Calculated properties

Crystal  Space group  System  Functional  Remark  Result
surface reaction MoO2(NH2)Br(ads) → MoO2(HBr)(NH)(ads) on Mo/N-terminated β-Mo2N(001)  -  -  harmonic transition-state theory on optB88-vdW//rev-vdW-DF2  the same calculation in rev-vdW-DF2 missed its lab check on barriers; the program warned about an electronic state; only an estimate, as no saddle converged  log₁₀ of the forward rate constant kf (s⁻¹) at 200 °C -13.4; log₁₀ of the forward rate constant kf (s⁻¹) at 300 °C -8.4; log₁₀ of the forward rate constant kf (s⁻¹) at 400 °C -4.9; common logarithm of the rate constant of the back reaction in s⁻¹ at 300 °C 13.1
bare Ru(0001)  -  HfCl4 adsorbed on a full inhibitor layer of pivalic acid (bound by tBuCOOH → C5H9O2* + ½ H2; 3.8 per nm²), 1.57 nm² cell  transition-state theory on r2SCAN+rVV10  not checked against measurements; with estimated vibrations  Ea(molecular desorption, 250 °C) in the Arrhenius rate law 0.46 eV; log₁₀ of the Arrhenius prefactor for desorption of the intact molecule, in s⁻¹, at 250 °C 16.5; log10 of the rate constant for non-dissociative desorption in s⁻¹ at 150 °C 10.9; log10 of the rate constant for non-dissociative desorption in s⁻¹ at 250 °C 12.0; log10 of the rate constant for non-dissociative desorption in s⁻¹ at 350 °C 12.7
atomic Zn adsorbed on W(110)  -  -  r2SCAN+rVV10//rev-vdW-DF2  the same calculation in rev-vdW-DF2 missed its lab check on binding energies  harmonic-oscillator adsorption free energy at 10 Pa, 200 °C -1.04 eV; harmonic-oscillator adsorption free energy at 10 Pa, 300 °C -0.84 eV; harmonic-oscillator adsorption free energy at 10 Pa, 400 °C -0.64 eV
Al (aluminium)  Fm-3m  defect pair of silicon and off-center fluorine, each replacing one aluminum atom,, separated by 4.48 Å, their lattice sites by 4.88 Å, 1 host atom adjacent to both, 3 Al around F, 108-site supercell  PBEsol on rescaled r2SCAN geometries  the same calculation in r2SCAN missed its lab check on indium's pairs in Cu and Ag; takes r2SCAN's k-mesh correction, which is too large for this functional; may include binding to the vacancy beside F  binding energy Eb (positive values indicate an attractive interaction) 0.018 eV
the gas-phase protolysis Ir(acac)(cod) + N2H4 → Ir(NH2NH)(cod) + Hacac  -  Hacac: acetylacetone (enol), acac: acetylacetonate, cod: 1,5-cyclooctadiene  transition-state theory with Eckart tunneling on ωB97M-V//ωB97X-D3(BJ)  this method missed its lab check on rates  decadic logarithm of the reaction rate constant in cm³ per molecule per second at 100 °C in the high-pressure limit -26.1; decadic logarithm of the reaction rate constant in cm³ per molecule per second at 200 °C in the high-pressure limit -23.7; decadic logarithm of the reaction rate constant in cm³ per molecule per second at 300 °C in the high-pressure limit -22.1; decadic logarithm of the reaction rate constant in cm³ per molecule per second at 400 °C in the high-pressure limit -20.9
single K atom on unsupported 1H-phase WS2 monolayer with a W vacancy and three of the S atoms bonded to it also missing, cut from the upper face  -  at its adsorption site for approach from above  r2SCAN+rVV10  this method missed its lab check  height relative to the layer mid-plane (negative below) 3.09 Å
process S(O)2(OH)(OOH) + Si(OH)3(CH2SiH3) → H2SO4 + Si(OH)3(OCH2SiH3) in the aqueous phase  -  undissociated solutes at 1 mol L⁻¹ in pure water, no explicit solvent molecules  r2SCAN-D4/SMD//B3LYP-D4  checked against only a few measurements  reaction free energy at 25 °C -318.1 kJ/mol
bare Mo(110) surface versus an amorphous Si3N4 surface with 4.3 NH2 per nm² and 4.3 NH per nm²  -  initial uptake of MoOF4 after the inhibitor acetylacetone (enol) (100 Pa; a full layer wherever it stays), precursor partial pressure 10 Pa  transition-state theory on optB88-vdW//r2SCAN+rVV10 (no better than guessing on published processes)  r2SCAN+rVV10 missed its lab check on sticking probabilities; first steps on ideal surfaces, not a film's selectivity; one patch of a glass that a learned potential made; the limits are for a further step that takes 1 s or no time; the slab has a lower form; this approach missed its lab check on selectivity; uptake on Mo(110) is rough  lower limit of the common logarithm of the Mo(110)-to-Si3N4 uptake-rate ratio at 250 °C -1.0; lower limit of the common logarithm of the Mo(110)-to-Si3N4 uptake-rate ratio at 400 °C -4.0; lower limit of the common logarithm of the Mo(110)-to-Si3N4 uptake-rate ratio at 550 °C -5.9; upper limit of the common logarithm of the uptake rate on Mo(110) divided by that on Si3N4, 250 °C 4.6; upper limit of the common logarithm of the uptake rate on Mo(110) divided by that on Si3N4, 400 °C 3.3; upper limit of the common logarithm of the uptake rate on Mo(110) divided by that on Si3N4, 550 °C 2.5
reaction 2 Ru(dmbd)(CO)3(g) + 6 SiH3Cl(g) → Ru2Si3(s) + 3 SiCl2(g) + 6 C2H2(g) + 6 CO(g) + 13 H2(g)  -  dmbd: 2,3-dimethylbutadiene  ωB97M-V with measured sublimation enthalpies and rev-vdW-DF2's formation energy of the solid  this method missed its lab check  ΔH(298 K) of reaction 17.27 eV
adsorbed CHNH on Al/Ni-terminated NiAl(110)  -  -  rev-vdW-DF2  this method missed its lab check  energy of formation from CH4(g), NH3(g) and H2(g) 1.47 eV
baddeleyite-type hafnium dioxide  -  Cr_Hf defect, charge -1, spin 3/2, about C1 symmetry, nucleus: O with 1 Cr at 2.04 Å and 2 Hf at 2.05 to 2.12 Å, 2.04 Å from the atom with the most spin  PBEsol on HSE06 geometries  -  isotropic hyperfine parameter a for ¹⁷O 3.60 MHz; ¹⁷O axial hyperfine parameter b with A∥ = a + 2b 1.45 MHz; ¹⁷O nuclear quadrupole coupling e²Qq/h -2.68 MHz; ∫(ρ↑ − ρ↓) dV over the atom's Voronoi cell 0.019 electrons
dissociation of adsorbed CN into adsorbed C and N atoms on the Al/Ir-terminated IrAl(110) surface  -  -  harmonic transition-state theory on optB88-vdW//rev-vdW-DF2  the same calculation in rev-vdW-DF2 missed its lab check on barriers  log₁₀ of the forward rate constant kf (s⁻¹) at 200 °C -13.7; log₁₀ of the forward rate constant kf (s⁻¹) at 300 °C -9.2; log₁₀ of the forward rate constant kf (s⁻¹) at 400 °C -5.9; log10(k_rev/s⁻¹) at 300 °C, per site at unit coverages 1.2